DFT results

InGaZnO4 in a low-density amorphous state at 5.53 g/cm³, O atom (neighbours Ga at 1.87 Å (which has 4 O), Zn at 1.89 Å (4 O), In at 2.06 Å (5 O); 3.23 Å from the defect) at an O vacancy (charge 0; the missing O was bonded to 1 Ga and 3 Zn; nearest metals Zn at 1.7 Å, Ga at 1.8 Å, Zn at 2.2 Å, Zn at 3.3 Å and Zn at 3.5 Å), convolved with a 1 eV broadening function, energies calibrated on the observed peak of ZnO | r2SCAN with half a core hole (remark: such values missed their lab check; a learned potential made the glass) | O K-edge absorption onset at a cross section of 0.25 Mb 531.30 eV | center of gravity of the O K-edge absorption from 528 to 548 eV 538.82 eV | 1st peak energy in O K-XANES (of 4 peaks) 532.8 eV | O K-edge XAS peak position (peak 2 of 4) 535.0 eV | energy position of peak 3 of 4 in the O K-edge absorption spectrum 538.7 eV | X-ray absorption peak energy Ep (O K edge, 4th of 4 peaks) 546.9 eV
non-crystalline In–Ga–Zn oxide with [In]:[Ga]:[Zn] = 1:4:1, O atom (neighbours Ga at 1.83 Å (which has 4 O), Ga at 1.97 Å (5 O), In at 2.16 Å (5 O); 3.82 Å from the defect) at an O vacancy (charge 0; the missing O was bonded to 1 Ga and 2 Zn; nearest metals Zn at 1.5 Å, Ga at 1.7 Å, Zn at 1.9 Å, Ga at 3.2 Å and In at 3.6 Å), convolved with a 1 eV broadening function, energies calibrated on the observed peak of ZnO | LAK with a full core hole on r2SCAN geometries (remark: such values missed their lab check; a learned potential made the glass; includes a lasting rearrangement of the glass) | O K-edge absorption onset at a cross section of 0.25 Mb 532.18 eV | center of gravity of the O K-edge absorption from 528 to 548 eV 538.57 eV | 1st peak energy in O K-XANES (of 2 peaks) 534.7 eV | O K-edge XAS peak position (peak 2 of 2) 538.9 eV
amorphous In-Ga-Zn oxide (In:Ga:Zn = 2:3:1), O atom (neighbours Zn at 2.01 Å (which has 3 O), In at 2.12 Å (5 O), In at 2.15 Å (6 O), In at 2.30 Å (6 O); 2.71 Å from the defect) at an O vacancy (charge 0; the missing O was bonded to 2 In, 1 Ga and 1 Zn; nearest metals Zn at 1.6 Å, Ga at 1.7 Å, In at 2.4 Å, In at 2.6 Å and In at 3.5 Å), 1 eV broadening, energy scale calibrated to ZnO's measured peak | r2SCAN with half a core hole (remark: such values missed their lab check; a learned potential made the glass) | O K-edge absorption onset at a cross section of 0.25 Mb 531.39 eV | center of gravity of the O K-edge absorption from 528 to 548 eV 538.36 eV | 1st peak energy in O K-XANES (of 3 peaks) 533.5 eV | O K-edge XAS peak position (peak 2 of 3) 538.6 eV | energy position of peak 3 of 3 in the O K-edge absorption spectrum 544.7 eV
amorphous Ga-Zn-O with Ga:Zn = 5:1, O atom (neighbours Ga at 1.82 Å (which has 4 O), Ga at 1.87 Å (4 O), Ga at 2.06 Å (5 O)), defect-free quenched configuration #3, spectral broadening 1 eV, measured ZnO peak used as the energy calibration standard | r2SCAN with a full core hole (remark: such values missed their lab check; a learned potential made the glass) | O K-edge absorption onset at a cross section of 0.25 Mb 532.76 eV | center of gravity of the O K-edge absorption from 528 to 548 eV 538.74 eV | 1st peak energy in O K-XANES (of 2 peaks) 534.6 eV | O K-edge XAS peak position (peak 2 of 2) 536.9 eV
amorphous In-Zn oxide (In:Zn = 2:1), O atom (neighbours In at 2.13 Å (which has 6 O), In at 2.17 Å (5 O), In at 2.18 Å (5 O), In at 2.24 Å (5 O)), defect-free, quenched sample 2, 1 eV broadening, energy scale calibrated to ZnO's measured peak | r2SCAN with half a core hole (remark: such values missed their lab check; a learned potential made the glass) | O K-edge absorption onset at a cross section of 0.25 Mb 531.34 eV | center of gravity of the O K-edge absorption from 528 to 548 eV 538.39 eV | 1st peak energy in O K-XANES (of 3 peaks) 533.3 eV | O K-edge XAS peak position (peak 2 of 3) 539.7 eV | energy position of peak 3 of 3 in the O K-edge absorption spectrum 545.7 eV
amorphous In-Zn-O with In:Zn = 1:2, O atom (neighbours Zn at 1.95 Å (which has 4 O), Zn at 2.03 Å (4 O), In at 2.06 Å (6 O), Zn at 2.26 Å (5 O)), defect-free quenched configuration #7, spectral broadening 1 eV, measured ZnO peak used as the energy calibration standard | r2SCAN with half a core hole (remark: such values missed their lab check; a learned potential made the glass) | O K-edge absorption onset at a cross section of 0.25 Mb 531.18 eV | center of gravity of the O K-edge absorption from 528 to 548 eV 538.77 eV | 1st peak energy in O K-XANES (of 4 peaks) 533.3 eV | O K-edge XAS peak position (peak 2 of 4) 535.0 eV | energy position of peak 3 of 4 in the O K-edge absorption spectrum 541.8 eV | X-ray absorption peak energy Ep (O K edge, 4th of 4 peaks) 546.2 eV
non-crystalline In–Ga–Zn oxide with [In]:[Ga]:[Zn] = 3:2:1, O atom (neighbours Ga at 1.83 Å (which has 4 O), Zn at 2.00 Å (5 O), In at 2.38 Å (6 O), In at 2.38 Å (5 O); 2.33 Å from the defect) at an O vacancy (charge +2; the missing O was bonded to 1 In, 1 Ga and 2 Zn; nearest metals Ga at 2.3 Å, Zn at 2.3 Å, Zn at 2.5 Å, In at 2.6 Å and Zn at 3.1 Å), convolved with a 1 eV broadening function, energies calibrated on the observed peak of ZnO | LAK with a full core hole on r2SCAN geometries (remark: such values missed their lab check; a learned potential made the glass) | O K-edge absorption onset at a cross section of 0.25 Mb 532.01 eV | center of gravity of the O K-edge absorption from 528 to 548 eV 538.15 eV | 1st peak energy in O K-XANES (of 3 peaks) 533.9 eV | O K-edge XAS peak position (peak 2 of 3) 539.3 eV | energy position of peak 3 of 3 in the O K-edge absorption spectrum 543.0 eV
amorphous Ga-Zn oxide (Ga:Zn = 1:5), O atom (neighbours Zn at 1.88 Å (which has 4 O), Zn at 1.90 Å (4 O), Ga at 1.98 Å (5 O)), defect-free, quenched sample 6, 1 eV broadening, energy scale calibrated to ZnO's measured peak | r2SCAN with half a core hole (remark: such values missed their lab check; a learned potential made the glass) | O K-edge absorption onset at a cross section of 0.25 Mb 531.48 eV | center of gravity of the O K-edge absorption from 528 to 548 eV 538.86 eV | 1st peak energy in O K-XANES (of 4 peaks) 533.8 eV | O K-edge XAS peak position (peak 2 of 4) 539.0 eV | energy position of peak 3 of 4 in the O K-edge absorption spectrum 544.4 eV | X-ray absorption peak energy Ep (O K edge, 4th of 4 peaks) 547.1 eV
non-crystalline In–Ga–Zn oxide with [In]:[Ga]:[Zn] = 2:2:1, mean spectrum of 8 random O atoms, defect-free quenched configuration #6, spectral broadening 1 eV, measured ZnO peak used as the energy calibration standard | LAK with a full core hole on r2SCAN geometries (remark: such values missed their lab check; a learned potential made the glass) | O K-edge absorption onset at a cross section of 0.25 Mb 531.85 eV | center of gravity of the O K-edge absorption from 528 to 548 eV 538.55 eV | energy of the sole O K-edge XANES peak 534.0 eV
non-crystalline In–Ga–Zn oxide with [In]:[Ga]:[Zn] = 2:1:3, O atom (neighbours Zn at 1.89 Å (which has 3 O), Ga at 1.90 Å (5 O), In at 2.12 Å (6 O)), defect-free quenched configuration #7, spectral broadening 1 eV, measured ZnO peak used as the energy calibration standard | LAK with a full core hole on r2SCAN geometries (remark: such values missed their lab check; a learned potential made the glass) | O K-edge absorption onset at a cross section of 0.25 Mb 531.64 eV | center of gravity of the O K-edge absorption from 528 to 548 eV 538.44 eV | 1st peak energy in O K-XANES (of 4 peaks) 533.0 eV | O K-edge XAS peak position (peak 2 of 4) 536.2 eV | energy position of peak 3 of 4 in the O K-edge absorption spectrum 538.3 eV | X-ray absorption peak energy Ep (O K edge, 4th of 4 peaks) 546.8 eV